First-principles data

When Hg<sub>5</sub>Se<sub>2</sub>Te<sub>3</sub> in C2 (+3% biaxial strain in the (001) plane) is calculated with DFT (LDA), the total energy per atom referenced to zero strain is 7.965 meV per atom and the mean in-plane stress (negative in compression) is 1.448 GPa.

We ran PET-OMat-S (machine-learned potential) on Pd<sub>4</sub>Pt in R-3m (+2% uniaxial strain along [0001]) and found that its total energy per atom referenced to zero strain is 3.239 meV per atom and its stress along the uniaxial loading direction (positive for tension) is 3.410 GPa.

When ZnCdSSe in P3m1 (-2.25% biaxial strain in the (0001) plane) is calculated with DFT (LDA), the total energy per atom referenced to zero strain is 8.551 meV per atom and the mean in-plane stress (negative in compression) is -2.649 GPa.

We ran PET-OMat-S (machine-learned potential) on Hf3Ti2N5 in R-3m (+1% uniaxial strain along [0001]) and found that its total energy per atom referenced to zero strain is 1.119 meV per atom and its stress along the uniaxial loading direction (positive for tension) is 3.240 GPa.

We ran MACE-MPA-0+D3(BJ) (machine-learned potential) on Ga2Al2PSb3 in Pm (+2.25% biaxial strain in the (001) plane) and found that its total energy per atom referenced to zero strain is 9.326 meV per atom and its mean in-plane stress (negative in compression) is 2.440 GPa.

When SnSi<sub>7</sub> in Pm (+0.75% biaxial strain in the (100) plane) is calculated with DFT-PBE, the total energy per atom referenced to zero strain is 1.469 meV per atom and the mean in-plane stress (negative in compression) is 1.404 GPa.

When CdZrNi2In in Cmmm (+1% uniaxial strain along [001], other dimensions held) is calculated with MACE-MPA-0 (machine-learned potential) (remark: doubtful: it relaxed to a cell whose proportions differ from the given one's by over 8%), the total energy per atom referenced to zero strain is 0.673 meV per atom and the stress along the uniaxial loading direction (positive for tension) is 1.211 GPa.

When TiZrN<sub>2</sub> in P4/mmm (-1% uniaxial strain along [001]) is calculated with MACE-MPA-0 (machine-learned potential), the total energy per atom referenced to zero strain is 1.493 meV per atom and the stress along the uniaxial loading direction (positive for tension) is -4.373 GPa.